DFT results

reactant complex of the gas-phase abstraction Sc(MeCp)3 + CH3 → Sc(cyclo[C(CH2)CHCHCHCH])(MeCp)2 + CH4, in the doublet electronic state / PBE0-D3(BJ)//ωB97X-D3(BJ) (remark: not checked against measurements) / enthalpy at 298 K relative to the separated reactants -10.7 kJ/mol
the reactant complex of the gas-phase abstraction Rh(MeCp)(chd) + Br → Rh(cyclo[CH2CHCHCHCHCH])(MeCp) + HBr, doublet; chd: 1,3-cyclohexadiene / r2SCAN-D4//ωB97X-D3(BJ) (remark: not checked against measurements) / enthalpy at 298 K relative to the separated reactants -142.9 kJ/mol
reactant complex of the gas-phase protolysis Ru(acac)2(CO)2 + HCl → Ru(acac)Cl(CO)2 + Hacac, singlet; Hacac: acetylacetone (enol), acac: acetylacetonate / r2SCAN-D4//ωB97X-D3(BJ) (remark: not checked against measurements) / enthalpy at 298 K relative to the separated reactants -33.3 kJ/mol
pre-reaction complex of the gas-phase protolysis Ti(NH₂)₃I + NH₃ → Ti(NH₂)₄ + HI, S = 0 / r2SCAN-D4//ωB97X-D3(BJ) (remark: not checked against measurements) / enthalpy at 298 K relative to the separated reactants -41.3 kJ/mol
complex of Ni(CH₃)Cl with In(CH₃)₂Cl formed when NiCl₂ and In(CH₃)₃ exchange ligands in the gas phase, triplet state / PW6B95-D3(BJ)//ωB97X-D3(BJ) (remark: not checked against measurements) / enthalpy at 298 K relative to the separated reactants -151.3 kJ/mol
product complex of the gas-phase protolysis Ni(EtCp)2 + HI → Ni(EtCp)I + EtCpH, triplet; EtCpH: 1-ethylcyclopentadiene / PBE0-D3(BJ)//ωB97X-D3(BJ) (remark: not checked against measurements) / enthalpy at 298 K relative to the separated reactants -61.8 kJ/mol
complex of WO(CH₃)₃F with Al(CH₃)₂F formed when WO(CH₃)₂F₂ and Al(CH₃)₃ exchange ligands in the gas phase, S = 0 / ωB97M-V//ωB97X-D3(BJ) (ωB97X-V for some structures) (remark: not checked against measurements) / enthalpy at 298 K relative to the separated reactants -172.8 kJ/mol
pre-reactive complex for gas-phase ligand exchange between GeCl₂(CH₃)₂ and Al(CH₃)₃ to form GeCl(CH₃)₃ and Al(CH₃)₂Cl, S = 0 / PW6B95-D3(BJ)//ωB97X-D3(BJ) (remark: not checked against measurements) / enthalpy at 298 K relative to the separated reactants -38.7 kJ/mol
pre-reactive complex for gas-phase ligand exchange between TaHCl₄ and BH₃ to form TaH₂Cl₃ and BH₂Cl, S = 0 / ωB97M-V//ωB97X-D3(BJ) (remark: not checked against measurements) / enthalpy at 298 K relative to the separated reactants -128.2 kJ/mol
post-reaction complex for the gas-phase silyl transfer MoOCl₃ + SiH₂Cl₂ → MoO(SiHCl₂)Cl₂ + HCl, in the doublet electronic state / PW6B95-D3(BJ)//ωB97X-D3(BJ) (remark: not checked against measurements) / enthalpy at 298 K relative to the separated reactants 40.2 kJ/mol
pre-reaction complex of the gas-phase protolysis PtCl₂(CO)₂ + CH₃SH → Pt(CH₃S)Cl(CO)₂ + HCl, S = 0 / ωB97M-V//ωB97X-D3(BJ) (remark: not checked against measurements) / enthalpy at 298 K relative to the separated reactants -22.4 kJ/mol
product complex of the gas-phase reaction Hf(CH3)2Cp2 + HOSiH2OSiH2OH → Hf(OSiH2OSiH2OH)(CH3)2Cp + CpH, singlet; path: direct proton transfer from the second OH; second reactant: a molecular model of a pair of neighbouring silanols; surface modeled: silica / PBE0-D3(BJ)//ωB97X-D3(BJ) (remark: not checked against measurements) / enthalpy at 298 K relative to the separated reactants -42.8 kJ/mol
the reactant complex of the gas-phase ligand exchange WOF4 + SiH(CH3)3 → WH(O)F3 + SiF(CH3)3, singlet / PBE0-D3(BJ)//ωB97X-D3(BJ) (remark: not checked against measurements) / enthalpy at 298 K relative to the separated reactants -38.4 kJ/mol
the reactant complex of the gas-phase abstraction Al(C2H5)3 + CF3 → Al(C2H4)(C2H5)2 + CHF3, doublet / PW6B95-D3(BJ)//ωB97X-D3(BJ) (remark: not checked against measurements) / enthalpy at 298 K relative to the separated reactants -9.4 kJ/mol
reactant complex of the gas-phase ligand exchange Ir(acac)3 + BH3 → IrH(acac)2 + BH2OC(CH3)(CHC(CH3)(O)), singlet; acac: acetylacetonate / ωB97M-V//ωB97X-D3(BJ) (remark: not checked against measurements) / enthalpy at 298 K relative to the separated reactants -62.3 kJ/mol
pre-reactive complex for gas-phase ligand exchange between TaH₂(CH₃O)₃ and AlH₃ to form TaH₃(CH₃O)₂ and AlH₂(CH₃O), S = 0 / PW6B95-D3(BJ)//ωB97X-D3(BJ) (remark: not checked against measurements) / enthalpy at 298 K relative to the separated reactants -156.8 kJ/mol
reactant complex of the gas-phase protolysis SiCl(CH3)2(N(CH3)2) + HCl → SiCl2(CH3)(N(CH3)2) + CH4, S = 0 / PBE0-D3(BJ)//ωB97X-D3(BJ) (remark: not checked against measurements) / enthalpy at 298 K relative to the separated reactants -45.5 kJ/mol
reactant complex of the gas-phase reaction MoCp2 + SiH3NHSiH3 → MoH(N(SiH3)2)Cp2, triplet; second reactant: a molecular model of an imide bridge; surface modeled: silicon nitride / ωB97M-V//ωB97X-D3(BJ) (remark: not checked against measurements) / enthalpy at 298 K relative to the separated reactants -25.8 kJ/mol
the product complex of the gas-phase ligand exchange ScBr3 + Al(N(CH3)2)3 → Sc(N(CH3)2)Br2 + Al(N(CH3)2)2Br, singlet / PW6B95-D3(BJ)//ωB97X-D3(BJ) (remark: not checked against measurements) / enthalpy at 298 K relative to the separated reactants -253.0 kJ/mol
pre-reaction complex of the gas-phase protolysis Al(CH₃)(NH₂)₂ + NH₃ → Al(NH₂)₃ + CH₄, S = 0 / ωB97M-V//ωB97X-D3(BJ) (remark: not checked against measurements) / enthalpy at 298 K relative to the separated reactants -76.6 kJ/mol
the product complex of the gas-phase protolysis RuHF4 + H2 → RuH2F3 + HF, quartet / r2SCAN-D4//ωB97X-D3(BJ) (ωB97X-V for some structures) (remark: not checked against measurements) / enthalpy at 298 K relative to the separated reactants 101.9 kJ/mol
reactant complex of the gas-phase protolysis Ir(hfac)(CO)2 + HCOOH → Ir(HCOO)(CO)2 + Hhfac, singlet; Hhfac: hexafluoroacetylacetone (enol), hfac: hexafluoroacetylacetonate / PW6B95-D3(BJ)//ωB97X-D3(BJ) (remark: not checked against measurements) / enthalpy at 298 K relative to the separated reactants 6.9 kJ/mol
reactant complex (RC) for the insertion reaction CoCl₂ + SiF₂ → Co(SiClF₂)Cl in the gas phase, quartet electronic state / r2SCAN-D4//ωB97X-D3(BJ) (remark: not checked against measurements) / enthalpy at 298 K relative to the separated reactants -61.9 kJ/mol
pre-reaction adduct in the vapor-phase ligand substitution IrCl₃ + SiH₃N(CH₃)₂ → Ir(N(CH₃)₂)Cl₂ + SiH₃Cl, triplet state / r2SCAN-D4//ωB97X-D3(BJ) (remark: not checked against measurements; strong spin-orbit coupling is left out) / enthalpy at 298 K relative to the separated reactants -177.5 kJ/mol
reactant complex of the gas-phase oxidative addition TaHCp2 + HF → TaH2Cp2F, triplet state / ωB97M-V//ωB97X-D3(BJ) (remark: not checked against measurements; strong spin-orbit coupling is left out) / enthalpy at 298 K relative to the separated reactants -36.9 kJ/mol
the product complex of the gas-phase protolysis Cu(hfac)(cod) + HI → Cu(cod)I + Hhfac, singlet; Hhfac: hexafluoroacetylacetone (enol), cod: 1,5-cyclooctadiene, hfac: hexafluoroacetylacetonate / r2SCAN-D4//ωB97X-D3(BJ) (remark: not checked against measurements) / enthalpy at 298 K relative to the separated reactants -36.1 kJ/mol
the reactant complex of the gas-phase protolysis Pt(MeCp)(CH3)(OH)2 + H2O → Pt(MeCp)(OH)3 + CH4, singlet / PW6B95-D3(BJ)//ωB97X-D3(BJ) (remark: not checked against measurements) / enthalpy at 298 K relative to the separated reactants -43.6 kJ/mol
complex of Ta(CH₃O)₄Cl with Al(CH₃O)Cl₂ formed when Ta(CH₃O)₅ and AlCl₃ exchange ligands in the gas phase, S = 0 / r2SCAN-D4//ωB97X-D3(BJ) (remark: not checked against measurements) / enthalpy at 298 K relative to the separated reactants -246.1 kJ/mol
the reactant complex of the gas-phase protolysis YCp3 + N2H4 → Y(NH2NH)Cp2 + CpH, singlet / PW6B95-D3(BJ)//ωB97X-D3(BJ) (remark: not checked against measurements) / enthalpy at 298 K relative to the separated reactants -84.1 kJ/mol
pre-reactive complex for gas-phase ligand exchange between AlH(C₂H₅)(CH₃) and Zn(C₂H₅)₂ to form AlH(C₂H₅)₂ and Zn(C₂H₅)(CH₃), S = 0 / ωB97M-V//ωB97X-D3(BJ) (remark: not checked against measurements) / enthalpy at 298 K relative to the separated reactants -90.7 kJ/mol
intermediate of the gas-phase ligand exchange AlH(CH3)2 + Al(N(CH3)2)3 → AlH(N(CH3)2)(CH3) + Al(N(CH3)2)2(CH3), S = 0, new bonds formed and old bonds not yet broken / PBE0-D3(BJ)//ωB97X-D3(BJ) (remark: not checked against measurements) / enthalpy at 298 K relative to the separated reactants -152.8 kJ/mol
encounter complex of Ti(CH₃)Cl₃ and (CH₃)₂NNH₂ in the gas-phase protolysis yielding Ti(CH₃N(CH₃)NH)(CH₃)Cl₂ and HCl, S = 0 / ωB97M-V//ωB97X-D3(BJ) (remark: not checked against measurements) / enthalpy at 298 K relative to the separated reactants -64.9 kJ/mol